r²SCAN+rVV10 run on vacuum-separated HfO2 (001) slab containing 6 cation planes and constructed from the non-centrosymmetric orthorhombic structure (space group Pca2_1), polar axis c, with 2 × (O added as a peroxide) on each face per 26 Å² cell, faces named by its polarization as cut (remark: not checked against measurements; the film left that phase as it relaxed, and what it became depends on the search) finished: average bond length in cation layer 1 from the positive polar surface = 2.101 Å, average bond length in cation layer 2 from the positive polar surface = 2.117 Å, average bond length in cation layer 3 from the positive polar surface = 2.120 Å, average bond length in cation layer 4 from the positive polar surface = 2.120 Å, average bond length in cation layer 5 from the positive polar surface = 2.117 Å, average bond length in cation layer 6 from the positive polar surface = 2.101 Å